Simulation summary

| formula | case | functional | remark | result |
|---|---|---|---|---|
| tungsten (110) surface (bcc) with one chemisorbed or physisorbed fluorine atom per cell | 114 Å² surface cell | r2SCAN | - | mean W-F bond length between added atoms and the substrate 1.88 Å |
| gaseous P(SiH3)2⁻ | singlet, anion of: bis(silyl)phosphorus | ωB97X-D3(BJ) | - | zero-point energy 1.380 eV |
| gas-phase dissociation EtSH⁺ → CH3CH2S + H⁺ | parent molecule: ethanethiol | ωB97M-V//ωB97X-D3(BJ) | not checked against measurements | dissociation energy at 0 K 7.95 eV |
| zincblende GaN with 12.5% Si and 4.17% charge-compensating vacancies on the cation sublattice | stress-free, one quasi-random Ga40Si6N48 cell | PBEsol | not checked against measurements | lattice constant a 4.453 Å |